Simulation summary

crystal & case & method & remark & result \\
\hline
slab model of the orthorhombic Pca21 Hf$_{0.5}$Zr$_{0.5}$O$_2$ (011) surface (free-standing, 8 cation layers) & polarization along the c axis, alternating Hf/Zr layers, NH$_2$⁻ added to the positive side and H⁺ to the negative side, 1 of each per 37 Å² surface cell & r2SCAN on r2SCAN+rVV10 geometries & not checked against measurements; sensitive to the arrangement of H & E$_{vac}$(P+ face) − E$_{vac}$(P− face) 0.94 eV \\
slab model of the orthorhombic Pca21 HfO$_2$ (111) surface (free-standing, 3 cation layers) & polar direction c, 45 Å² surface cell with 1 H⁺ attached to the negative face and 1 OH⁻ to the positive face & HSE06 on r2SCAN+rVV10 geometries & not checked against measurements; sensitive to the arrangement of H & E$_{vac}$(P+ face) − E$_{vac}$(P− face) 0.42 eV; ionisation energy change ΔIE from the bare film (bulk band-edge reference, two-face average) -0.58 eV \\
slab model of the orthorhombic Pca21 ZrO$_2$ (011) surface (free-standing, 6 cation layers) & c as the polar axis, uptake of 3 H$_2$O per surface plus transfer of 1 H⁺ from the positive to the negative surface, cell area 38 Å² & LDA on r2SCAN+rVV10 geometries & not checked against measurements; sensitive to the arrangement of H & E$_{vac}$(P+ face) − E$_{vac}$(P− face) 0.21 eV \\
free-standing wz-AlN(0001) (bulk space group P6_3mc, thickness of 2 cation layers) & 2×2 cell, with 3 × (OH⁻ added on the positive face and H⁺ added on the negative face) per 33 Å² cell, faces named by its polarization as cut & r2SCAN+rVV10 & not checked against measurements; the film left that phase as it relaxed, and what it became depends on the search; the phase may yet survive in DFT; sensitive to the arrangement of H & E$_{vac}$(P+ face) − E$_{vac}$(P− face) 0.60 eV \\
free-standing wz-ZnO(0001) (bulk space group P6_3mc, thickness of 4 cation layers) & adsorption of OH⁻ at the positive polar face and H⁺ at the opposite face, each at an areal density of 2 per 36 Å², 2×2 cell & r2SCAN+rVV10 & not checked against measurements; sensitive to the arrangement of H & E$_{vac}$(P+ face) − E$_{vac}$(P− face) -0.74 eV \\